Computed values

With DFT-r2SCAN, we obtain for LiAgF6 [R-3] a nearest neighbours (Ag–F) of 1.89 Å and a nearest neighbours (Li–F) of 2.02 Å. With DFT-r2SCAN, we obtain for CaPd2Sn [P63/mmc] a nearest neighbours (Pd–Sn) of 2.72 Å and a nearest neighbours (Ca–Pd) of 2.96 Å. Calculations on Rb4Ce3YS8 [R-3m] with r²SCAN+rVV10 yield a nearest neighbours (Y–S) of 2.79 Å, a nearest neighbours (Ce–S) of 2.86 Å and a nearest neighbours (Rb–S) of 3.32 Å. Calculations on La12Ni6Sb [Im-3] with DFT-r2SCAN yield a nearest neighbours (Ni–Ni) of 2.55 Å, a nearest neighbours (La–Ni) of 2.76 Å and a nearest neighbours (La–Sb) of 3.71 Å. Calculations on PdAlSi [F-43m] with DFT-r2SCAN yield a nearest neighbours (Pd–Al) of 2.51 Å and a nearest neighbours (Pd–Si) of 2.51 Å. With DFT-r2SCAN, we obtain for Cr3Fe2N [P41212] a nearest neighbours (Cr–N) of 1.97 Å and a nearest neighbours (Fe–Fe) of 2.36 Å. Calculations on Sc6AsO12 [R-3] with DFT-r2SCAN yield a nearest neighbours (As–O) of 1.84 Å and a nearest neighbours (Sc–O) of 2.03 Å. Calculations on Y2ZrPd5Al2 [P4/mbm] with DFT-r2SCAN yield a nearest neighbours (Pd–Al) of 2.51 Å, a nearest neighbours (Zr–Pd) of 2.83 Å and a nearest neighbours (Y–Al) of 2.88 Å.